[MACE-MPA-0 (machine-learned potential)] Ga13Pb2As12Sb3 (#8), far configuration: pair interaction energy E_int (negative values indicate attraction) = -0.051 eV
[optB88-vdW] (110) Mg2Zn3Al2 surface (#12), slab thickness = 11.1 Å (remark: doubtful: it includes the strain energy of another functional's geometry): E_surf = 0.81 J m-2
[hybrid DFT (HSE06)] (100) PdNi4Cu4 surface (#139), slab thickness = 7.6 Å: net magnetization = 0.36 Bohr magnetons per atom
[DFT (r2SCAN)] Ta2V3Ni (#166), Nb substitutional on Ta, sublattice concentration 1/8: density of states within about 0.4 eV of the Fermi energy = 1.069 states/eV per atom
[optPBE-vdW] (100) Y2MnAsO8 surface (#119), slab thickness = 10.6 Å: CBM depth below vacuum = 5.16 eV
[DFT (PBEsol)] TlSe-type KInS2, neutral vacancy on the K sublattice, 32-site supercell, all Δμ = 0 relative to the elemental phases: formation energy = 3.34 eV
[TM] Sc2MnS4 (Fd-3m) (remark: not the ground state): calculated largest energy gap near the Fermi level = 0.804 eV, calculated electronic gap between occupied and empty levels = 0.804 eV
[hybrid DFT (HSE06)] (010) Au5Sn2Sb2 surface (#12), slab thickness = 6.7 Å (remark: doubtful: the cells may differ in a second way, such as a distortion that only some of them made, so their differences needn't come from the stated change): workfunction = 4.43 eV
[SevenNet-0 (machine-learned potential)] PdNi2InSb (P3m1), neutral Ni-on-Pd antisite, 30-atom cell, from the pure elements: formation energy = 0.69 eV
[WC] TiVO4 (Pca21): largest local magnetic moment (spin contribution) = 0.929 μB
[hybrid DFT (HSE06)] Ba6Sr8Ni (R-3), (0001) surface, 13.9 Å film: workfunction = 2.44 eV
[DFT (PBEsol)] (010) BaAg2VS4 surface (#23), slab thickness = 10.5 Å: density of states within about 0.2 eV of the Fermi energy = 0.308 states/eV per atom, spin polarization P close to the Fermi level = 99.31 %, largest local magnetic moment (spin contribution) = 1.466 μB
[MS0] LaSc2NO2 (P-3m1), (11-20) surface, 9.7 Å film: density of states within about 0.2 eV of the Fermi energy = 0.286 states/eV per atom
[DFT (r2SCAN)] NiCN2 (#63): largest local magnetic moment (spin contribution) = 1.522 μB
[hybrid DFT (HSE06)] Sr2MgIr4Sb3 (#115), Pb substitutional on Sb (5-fold site), sublattice concentration 1/12: substitutional energy = 1.21 eV
[DFT (PBEsol)] Hf3Zr5O4 (#44): density of states within about 0.4 eV of the Fermi energy = 0.519 states/eV per atom, highest phonon frequency at q = 0 for the cell used in the calculation = 521.9 1/cm, ΔE_mix vs. P42/mnm Zr2O and P42/mnm Hf2O = -0.153 meV per atom
[vdW-DF3-opt1] Nb4AlC2As (P-6m2), neutral Al-on-As antisite, 32-atom cell, from the pure elements (remark: doubtful: it includes the strain energy of another functional's geometry): formation energy = 1.20 eV
[r2SCAN+SOC] Nb3TiC2Ge2 (#156), neutral Ti antisite on the Nb site (site 2 of 3), 32-atom supercell: density of states within about 0.4 eV of the Fermi energy = 0.463 states/eV per atom
[DFT (PBEsol)] (001) B19 MoRh surface, slab thickness = 9.6 Å: workfunction = 4.99 eV
[optB88-vdW] A15 V3Sb, Sn substitutional on Sb, sublattice concentration 1/8 (remark: doubtful: it includes the strain energy of another functional's geometry): substitutional energy = 0.57 eV
[DFT (r2SCAN)] Fe2Co3Pd3 (#115): density of states within about 0.4 eV of the Fermi energy = 0.624 states/eV per atom, spin polarization P close to the Fermi level = -59.63 %, largest local magnetic moment (spin contribution) = 3.355 μB
[DFT (r2SCAN)] Zr2CuS4 (#141), Au substitutional on Cu, sublattice concentration 1/4: substitutional energy = 1.10 eV
[r2SCAN+SOC] TiNbSi4 (C2/m), (100) surface, 6.8 Å film: density of states within about 0.2 eV of the Fermi energy = 0.490 states/eV per atom
[AM05] Ba2ZnSi2O7 (C2/c), H substituting for O (site 4 of 4), 1 in 14: total spin moment ms of the cell = 1 μB, largest local magnetic moment (spin contribution) = 0.314 μB